compound & system & functional & remark & E$_{ads}$ per HF on the clean slab (negative if exothermic) [eV] \\
\hline
free-standing HfO$_2$ slab (parent phase: antipolar orthorhombic Pbca, orientation: (100), cation layers: 6) & indexed with a = 10.0 Å, b = 5.2 Å, c = 5.0 Å, coverage of 1 HF per 26 Å² on each surface & LDA on r2SCAN+rVV10 geometries & not checked against measurements; the bare film is only metastable & -2.645 \\